polar orthorhombic ZrO2 (space group 29) with cation-site Mg at 3.12% and compensating O vacancies on 1.56% of the O sublattice, uniform cation-plane-crossing switching path through Pbcm (oxygen crosses), (001) film, ε_biax = -3%, one quasirandom Zr31MgO63 cell; r2SCAN (remark: the same calculation in r2SCAN+rVV10 missed its lab check; real films switch at far lower fields); intrinsic coercive field for forward switching, from the steepest slope of the energy path: 15.3 MV/cm; E_c,int from the path's maximum slope, backward direction: 16.1 MV/cm